Calculated properties

formula  system  theory  remark  ⁶⁹Ga isotropic hyperfine coupling constant [MHz]  principal ⁶⁹Ga hyperfine coupling constant of smallest magnitude [MHz]  intermediate-magnitude principal value of the ⁶⁹Ga hyperfine tensor [MHz]  ⁶⁹Ga HFC tensor principal value of greatest magnitude [MHz]
non-crystalline InGaZnO$_{4}$  Ga atom (neighbours O at 1.82, 1.85, 1.89 and 1.95 Å; nearest metal Ga at 3.03 Å; 2.82 Å from the defect) at interstitial H (charge 0; as H on metal; nearest metals Zn at 1.7 Å, Ga at 2.2 Å, Zn at 2.8 Å, Ga at 2.8 Å and Ga at 3.0 Å)  LAK on r2SCAN geometries  a learned potential made the glass; the isotropic part lacks core polarization; this form is never the stable one in HSE06  -63.3  -60.4  -64.2  -65.2
non-crystalline Ga$_{2}$O$_{3}$  Ga atom (neighbours O at 1.81, 1.83, 1.86 and 1.91 Å; nearest metal Ga at 3.02 Å; 2.25 Å from the defect) at an O vacancy (charge +1; the missing O was bonded to 3 Ga; nearest metals Ga at 1.9 Å, Ga at 2.3 Å, Ga at 2.5 Å, Ga at 2.7 Å and Ga at 2.9 Å)  LAK on r2SCAN geometries  not checked against measurements; a learned potential made the glass; the structure isn't a minimum in HSE06; the isotropic part lacks core polarization; this form is never the stable one in HSE06  39.9  37.7  38.0  44.0